First-principles data

According to r2SCAN+rVV10, I4/mmm NbPd3(112) on Pm-3m YPt3(111) has a work of interfacial separation of 4.24 J/m², a shortest distance across the interface of 2.68 angstrom and a work function difference (NbPd3 minus YPt3) of 0.451 eV.

At the r2SCAN+rVV10 level, PbO on ZrS2 (remark: unreliable, as it has next to no gap) shows an areal binding energy of 13.1 meV/Å², a d_interlayer of 3.41 angstrom and an interface dipole of -0.575 eV.

At the r2SCAN+rVV10 level, monoclinic Ta2O5(110) with a hexagonal BeO(10-10) overlayer shows a work of interfacial separation of 0.917 J/m², a shortest distance across the interface of 1.63 angstrom and an interface dipole of 0.127 eV.

According to r2SCAN, a Zr5Si3/Si(110) stack has an interface energy per unit area of 0.929 J/m².

At the HSE06+SOC level, the CdSe/ZnTe0.625Se0.375 interface, coherently strained to (001)-oriented ZnTe shows a band offset CBM(ZnSe0.375Te0.625) − CBM(CdSe) of 0.943 eV, a band offset VBM(CdSe) − VBM(ZnSe0.375Te0.625) of -0.587 eV, a calculated bandgap of CdSe of 1.38 eV and a calculated bandgap of ZnTe0.625Se0.375 of 1.74 eV.

At the r2SCAN+rVV10 level, P2/c GdTaO4(001) on P-31m SrSb2O6(10-12) shows a work of interfacial separation of 1.41 J/m², a shortest distance across the interface of 1.97 angstrom and an interface dipole of 0.0454 eV.

According to r2SCAN, Ir2ZnSi in P4/mmm, #123 has a ρ_calc of 14.87 g/cm3, a formation energy with respect to competing phases of 45 meV per atom, a cohesive energy (E_coh) of 5.59 eV per atom and a DOS at EF of 0.32 per eV per atom.

According to r2SCAN+rVV10, Pd(111) deposited on tetragonal zirconia-structured ZrO2(101) (remark: this method failed a lab check: a work of adhesion's change between two substrates) has a work of separation (WoS) of 1.33 J/m², a work of adhesion (capped at twice the metal surface energy) of 1.33 J/m² and an equilibrium contact angle of 107 degrees.

According to r2SCAN+rVV10 with HSE06 band edges, MoTe2 monolayer in contact with RuAl(110) (remark: this method failed a lab check: a barrier's change between two contacts, against spectra) has a Schottky barrier Φn of 0.659 eV and a Schottky barrier Φp of 0.717 eV.

According to r2SCAN+rVV10, R-3m Bi(0001) on Cmc21 BaMgF4(010) has a shortest distance across the interface of 3.39 angstrom and an interface dipole of 0.0736 eV.

According to r2SCAN+rVV10, hexagonal SrCuAs(10-10) with a fcc Al(100) overlayer (remark: this method failed a lab check: work of separation) has a work of interfacial separation of 1.30 J/m².

At the r2SCAN level, Ti5VC3 in C2/m, #12 shows a ρ_calc of 4.72 g/cm3, a formation energy with respect to competing phases of 55 meV per atom, a cohesive energy (E_coh) of 6.36 eV per atom and a DOS at EF of 0.57 per eV per atom.